Calculated properties

compound  symmetry  case  method  remark  result  measured
Nb₂HfCN₂  C2  -  PET-OMat-S (machine-learned potential)  -  volume 11.5 Å³ per atom  -
PbAl2SnO6  R32  at 7.5 GPa  RPBE  doubtful  density of states within about 0.2 eV of the Fermi level 0.107 states/eV per atom  -
ordered AlAs₀.₅Sb₀.₅  R3m  -  HSE06@PBE  -  theoretical band gap 1.12 eV  -
GaInSeTe  P6̄m2  +0.5% biaxial strain in the (0001) plane  PET-OMat-S+D3(BJ) (machine-learned potential)  -  lowest optical phonon at the zone centre (negative if imaginary) 17.45 cm⁻¹  -
VTiSiGe  Pmm2  +3.6% biaxial strain in the (001) plane  PBEsol  -  theoretical band gap 0.00 eV  -
NbN  P6₃mc  -  PET-MAD-S 1.6 (machine-learned potential)  -  formation energy -0.92 eV per atom  NbN (phase not stated): formation enthalpy = -59 kcal/mol (298 K)
TaLi₂SbO₆  R3  -  PBE  without LO-TO splitting  highest zone-center phonon 822 cm⁻¹  -
Sn2Si4CGe5  Cm  -  MS2  -  density of states within about 0.4 eV of the Fermi level 0.101 states/eV per atom  -
Al₄InP₃As₂  R3m  +2.4% biaxial strain in the (0001) plane  PBE  -  lattice constant a 4.116 Å; lattice constant c 48.67 Å; density 3.248 g/cm³; mean distance to the nearest neighbour 2.431 Å; shortest distance from As to its first shell of neighbours 2.481 Å; longest distance from As to its first shell of neighbours 2.668 Å  -
Zr₂MgO₅  Cmcm  -  HSE06@PBE  -  theoretical band gap 6.42 eV  -
NbTaAl₂Pb₄O₁₂  I4/mmm  on the lattice of Ba4Al2TaNbO12  r2SCAN+rVV10  -  elastic constant C33 231.0 GPa; elastic constant C44 106.0 GPa  -
SnSi₆C₇  R3m  +1.5% uniaxial strain along [11-20]  GFN1-xTB (tight binding)  doubtful  electron effective mass 0.69 electron masses  -